1. Li4AgBr5 in I4/mmm, at 2 GPa: PBE mean electron effective mass 0.39 m_e
2. Mo2Se3Te in P3m1, -1% biaxial strain in the (0001) plane: LDA mean electron effective mass 0.48 m_e
3. BiBa3NaO6 in R-3c, +2% [1-100] uniaxial strain: LDA mean electron effective mass 0.50 m_e
4. SnGeSi2O8 in P2/m: PBE mean electron effective mass 0.28 m_e
5. Ga5AlN6 in Cm: PBE mean electron effective mass 0.18 m_e
6. MgPbSe2 in P3m1, in the unit cell of PbCdSe2: rev-vdW-DF2 (remark: doubtful) mean electron effective mass 0.47 m_e
7. BaSrHfTiO6 in F-43m: PW91 mean electron effective mass 0.64 m_e
8. PbSnCaCl6 in P312: PBEsol mean electron effective mass 0.61 m_e
9. tetragonal PTO in P4mm: optB88-vdW (remark: doubtful: the k-points may have missed a band edge, or a crossing of bands) mean electron effective mass 0.85 m_e
10. Ti2ZrBa3O9 in Pmm2: PBEsol mean electron effective mass 0.71 m_e
11. AlB3N4 in Pmm2, at 2 GPa: PBE+D3(BJ) mean electron effective mass 0.74 m_e
12. calcite-type indium orthoborate, (10-10) biaxial strain, ε = -3%: PBEsol mean electron effective mass 0.44 m_e
13. LiPb2O6I in Fm-3m, +3% biaxial strain in the (111) plane, other dimensions held: PBE mean electron effective mass 0.90 m_e
14. Zn5STe4 in R3m: PBE mean electron effective mass 0.09 m_e
15. AlNa3P2 in C2/c, (001) biaxial strain, ε = -3%: r2SCAN mean electron effective mass 0.50 m_e
16. Hf3Si3N8 in P-6: r2SCAN mean electron effective mass 0.44 m_e